| formula | symmetry | theory | real part ε<sub>1</sub> of the complex permittivity for 633 nm light | ε<sub>2</sub> at 633 nm |
|---|---|---|---|---|
| B2 LuIr | - | r²SCAN | -11 | 10 |
| AgAu2 | P-3m1 | r²SCAN | -14 | 3.1 |
| trigonal BiCoRhO<sub>6</sub> | No. 149 | r²SCAN+U | 0.50 | 4.0 |
| monoclinic SrMg<sub>9</sub>Al<sub>3</sub> | No. 12 | r²SCAN | -26 | 21 |
| WRh3 | P63/mmc | r²SCAN | 20 | 47 |
| monoclinic Sr<sub>3</sub>Au<sub>4</sub>Al<sub>2</sub> | No. 12 | r²SCAN | -6.6 | 14 |
| rhombohedral Ca<sub>2</sub>Au<sub>6</sub>Al<sub>3</sub> | No. 167 | r²SCAN | -9.0 | 16 |
| tetragonal ZrTiPd | No. 107 | r²SCAN | -8.0 | 32 |
| Ag6Zn2Al3 | R-3m | r²SCAN | -26 | 18 |
| tetragonal MoNi<sub>5</sub>Cu<sub>2</sub> | No. 139 | r²SCAN | -12 | 37 |
| rhombohedral PtVS<sub>2</sub> | No. 166 | r²SCAN | -1.4 | 16 |
| ErPdSi | Pmmn | r²SCAN | 3.6 | 16 |
| tetragonal FeBON | No. 129 | r²SCAN | 1.3 | 7.2 |
| monoclinic Sc<sub>3</sub>Zn<sub>4</sub>Ge<sub>4</sub> | No. 12 | r²SCAN | 4.0 | 21 |
| tetragonal PdCuAg<sub>2</sub> | No. 123 | r²SCAN | -9.2 | 13 |
| rhombohedral Y<sub>4</sub>Au<sub>2</sub>Zn | No. 166 | r²SCAN | -4.1 | 9.2 |